DFT results

[GGA-PBE] NiCo2S4 (I41/amd), neutral S vacancy, 28-atom cell: average outward displacement of the defect's nearest neighbors = 0.204 Å, maximum atomic displacement in the host lattice = 0.337 Å
[r²SCAN] HfZrO4 (I4_1/a, no. 88), neutral V_{Zr} defect, 24 atoms per supercell: average outward displacement of the defect's nearest neighbors = 0.029 Å, maximum atomic displacement in the host lattice = 0.238 Å
[GGA-PBEsol] Li2AuGa (F-43m, no. 216), neutral Li_{Ga} defect, 32 atoms per supercell: average outward displacement of the defect's nearest neighbors = 0.017 Å, maximum atomic displacement in the host lattice = 0.057 Å
[r2SCAN+D3(BJ)] Ga2SeS (P-6m2, no. 187), neutral V_{S} defect, 32 atoms per supercell: average outward displacement of the defect's nearest neighbors = -0.130 Å, maximum atomic displacement in the host lattice = 0.130 Å
[PBE+D3(BJ)] Nb3SnS8 (Imm2, no. 44), neutral V_{S} defect (site 3 of 4), 24 atoms per supercell: average outward displacement of the defect's nearest neighbors = 0.179 Å, maximum atomic displacement in the host lattice = 0.468 Å
[GGA-PBE] In2GaAs3 (Cm, no. 8), neutral As_{Ga} defect, 30-atom supercell at -1% (001) epitaxial strain: average outward displacement of the defect's nearest neighbors = 0.096 Å, maximum atomic displacement in the host lattice = 0.168 Å
[GGA-PBE] CoNi3Si8 (Fmmm, no. 69), neutral V_{Si} defect, 24 atoms per supercell: average outward displacement of the defect's nearest neighbors = 0.015 Å, maximum atomic displacement in the host lattice = 0.069 Å
[r²SCAN] Ta2Nb3N5 (P-6m2, no. 187), neutral V_{Nb} defect (site 2 of 2), 40 atoms per supercell: average outward displacement of the defect's nearest neighbors = 0.074 Å, maximum atomic displacement in the host lattice = 0.160 Å
[GGA-PBE] face-centered cubic Au, neutral V_{Au} defect, 27 atoms per supercell: average outward displacement of the defect's nearest neighbors = -0.058 Å, maximum atomic displacement in the host lattice = 0.058 Å
[LDA] LaTaO4 (Cmc2_1, no. 36), neutral V_{La} defect, 24 atoms per supercell: average outward displacement of the defect's nearest neighbors = 0.101 Å, maximum atomic displacement in the host lattice = 0.980 Å
[GGA-PBE] BeZn2S2Te (Imm2, no. 44), neutral V_{Zn} defect (next to 4 S), 30 atoms per supercell: average outward displacement of the defect's nearest neighbors = -0.030 Å, maximum atomic displacement in the host lattice = 0.140 Å
[PBE+D3(BJ)] GaSe (P-6m2), neutral Se vacancy (site 1 of 2), 32-atom cell: average outward displacement of the defect's nearest neighbors = -0.206 Å, maximum atomic displacement in the host lattice = 0.211 Å
[PBE+D3(BJ)] Sb2Te3 (R-3m, no. 166), neutral V_{Sb} defect, 35-atom supercell at -1% (0001) epitaxial strain: average outward displacement of the defect's nearest neighbors = -0.103 Å, maximum atomic displacement in the host lattice = 0.153 Å
[GGA-PBEsol] Ru4GeSi3 (R3, no. 146), neutral Ge_{Si} defect, 32 atoms per supercell: average outward displacement of the defect's nearest neighbors = 0.020 Å, maximum atomic displacement in the host lattice = 0.053 Å
[PBE+D3(BJ)] In4TeSe2S (P3m1, no. 156), neutral V_{Te} defect, 32 atoms per supercell: average outward displacement of the defect's nearest neighbors = -0.350 Å, maximum atomic displacement in the host lattice = 0.366 Å
[GGA-PBEsol] Hf3Zr2N5 (R-3m, no. 166), neutral Hf_{Zr} defect, 30 atoms per supercell: average outward displacement of the defect's nearest neighbors = -0.030 Å, maximum atomic displacement in the host lattice = 0.032 Å
[GGA-PBE] BaZrO3 (Cmmm, no. 65), neutral V_{O} defect (site 1 of 2), 30-atom supercell at +1.2% (110) epitaxial strain: average outward displacement of the defect's nearest neighbors = 0.036 Å, maximum atomic displacement in the host lattice = 0.062 Å
[PBE+D3(BJ)] α-SnO (P4/nmm, no. 129), neutral V_{O} defect, 32 atoms per supercell: average outward displacement of the defect's nearest neighbors = -0.045 Å, maximum atomic displacement in the host lattice = 0.048 Å
[GGA-PBEsol] Ni2CuZn (Fm-3m, no. 225), neutral V_{Ni} defect, 32 atoms per supercell: average outward displacement of the defect's nearest neighbors = -0.094 Å, maximum atomic displacement in the host lattice = 0.108 Å
[GGA-PBE] YAl3O6 (C2/m), neutral O vacancy (next to 4 Al), 30-atom cell: average outward displacement of the defect's nearest neighbors = -0.007 Å, maximum atomic displacement in the host lattice = 0.400 Å
[GGA-PBE] MgCd3Zn2S6 (P3m1, no. 156), neutral V_{S} defect (site 1 of 6), 36 atoms per supercell: average outward displacement of the defect's nearest neighbors = 0.030 Å, maximum atomic displacement in the host lattice = 0.775 Å
[GGA-PBEsol] PbGe (F-43m, no. 216), neutral V_{Pb} defect, 32 atoms per supercell: average outward displacement of the defect's nearest neighbors = -0.899 Å, maximum atomic displacement in the host lattice = 0.899 Å
[GGA-PBEsol] Mg3ZnF8 (Cmmm, no. 65), neutral Zn_{Mg} defect (site 1 of 2), 24 atoms per supercell: average outward displacement of the defect's nearest neighbors = 0.035 Å, maximum atomic displacement in the host lattice = 0.045 Å
[GGA-PBE] CaBe2Ge2 (P4/nmm, no. 129), neutral Ca_{Ge} defect (5-fold site), 30 atoms per supercell: average outward displacement of the defect's nearest neighbors = 0.495 Å, maximum atomic displacement in the host lattice = 0.638 Å
[GGA-PBE] SnGe4STe4 (Cm), neutral Ge-on-Te antisite (site 1 of 4), 30-atom cell: average outward displacement of the defect's nearest neighbors = -0.281 Å, maximum atomic displacement in the host lattice = 0.310 Å
[PBE+D3(BJ)] InGa3Se4 (P3m1), neutral Ga vacancy (site 1 of 3), 32-atom cell: average outward displacement of the defect's nearest neighbors = -0.447 Å, maximum atomic displacement in the host lattice = 0.809 Å
[GGA-PBE] InGa3AlN5 (Cm, no. 8), neutral V_{Ga} defect (site 1 of 3), 30 atoms per supercell: average outward displacement of the defect's nearest neighbors = 0.226 Å, maximum atomic displacement in the host lattice = 0.269 Å
[GGA-PBEsol] YSc2InN4 (I-4m2, no. 119), neutral V_{Sc} defect (site 1 of 2), 40-atom supercell at -0.75% (001) epitaxial strain: average outward displacement of the defect's nearest neighbors = 0.210 Å, maximum atomic displacement in the host lattice = 0.249 Å
[GGA-PBEsol] In2AlSb2As (P3m1, no. 156), neutral In_{Al} defect, 24 atoms per supercell: average outward displacement of the defect's nearest neighbors = 0.112 Å, maximum atomic displacement in the host lattice = 0.128 Å
[r²SCAN] KPt2S3 (R-3m, no. 166), neutral V_{K} defect, 24 atoms per supercell: average outward displacement of the defect's nearest neighbors = -0.005 Å, maximum atomic displacement in the host lattice = 0.064 Å
[r²SCAN] PtTl2 (I4/mcm, no. 140), neutral Tl_{Pt} defect, 24 atoms per supercell: average outward displacement of the defect's nearest neighbors = 0.114 Å, maximum atomic displacement in the host lattice = 0.144 Å
[GGA-PBE] Ta3VO10 (Amm2), neutral Ta vacancy (site 3 of 3), 28-atom cell: average outward displacement of the defect's nearest neighbors = -0.005 Å, maximum atomic displacement in the host lattice = 0.270 Å